DFT results

Calculations on substitutional Co on the Ta site in TaInBa2O6 (Fm-3m) (in the growth limit that most favours this defect) with r²SCAN with HSE06 band edges yield a defect formation energy at mid-gap of -0.37 eV.

With r²SCAN with HSE06 band edges, we obtain for Mn on Ta's site in CaAlTaO5 (C2/c) (in the growth that favours it most) a defect formation energy at mid-gap of 0.57 eV.